At the r2SCANh, of the electrons alone, at long wavelengths level, CsRb2Hf3Ge3TaO16 (Cmc21) shows a birefringence of 0.012 and a refractive index of 1.575.
At the r2SCAN, of the electrons alone, at long wavelengths level, Na₂W₂O₇ (sodium tungsten oxide) (Cmc2₁) shows a birefringence of 0.270 and a refractive index of 2.076.
At the PBE0, of the electrons alone, at long wavelengths level, CsReO4 (F-43m) shows a birefringence of 0.000 and a refractive index of 1.470.
At the HSE06, of the electrons alone, at long wavelengths level, Ca2AlTaN4 (I-4) shows a birefringence of 0.007 and a refractive index of 2.201.
According to r2SCANh, of the electrons alone, at long wavelengths, CdTa₂O₆ (cadmium tantalum oxide) (R3) has a birefringence of 0.032 and a refractive index of 2.185.
At the HSE06, on the structure from r2SCAN, of the electrons alone, at long wavelengths level, MnTiO₄ (manganese titanium oxide) (Cmmm) shows a birefringence of 0.293 and a refractive index of 2.679.
At the r2SCAN, of the electrons alone, at long wavelengths level, hambergite (BBe₂HO₄) shows a birefringence of 0.074 and a refractive index of 1.594. When BBe2HO4 (Pbca) is measured, the size of the birefringence is 0.072 (hambergite, single crystal, at 589 nm, natural mineral) and the refractive index is 1.591 (hambergite, at 589 nm, single tabulated index).
According to r2SCANh, of the electrons alone, at long wavelengths, CsGaLuO₄Rb (I-4) has a birefringence of 0.024 and a refractive index of 1.723.